First-principles data

Formula & Symmetry & Method & Remark & Total magnetic moment per atom [Bohr magnetons per atom] \\
\hline
Bi1 Ca2 Mn1 O6 & P2$_1$/c & DFT (r2SCAN) & - & 0.00 \\
Ni2 Sc6 Si1 & P$\bar{6}$2m & DFT (r2SCAN) & the magnetic order is undecided & 0.15 \\
Hf2 Pb3 Sc3 & P6$_3$/mcm & DFT (r2SCAN) & - & 0.00 \\
Ni2 Rh1 S4 & Imma & r2SCAN+rVV10 & the magnetic order is undecided & 0.03 \\